Calculated properties

formula  symmetry  system  theory  remark  binding energy of a single interstitial Au atom [eV]
Mg2Sn2As3P  C2, #5  Au_i defect  r2SCAN+rVV10  may include the filling of a band  -2.03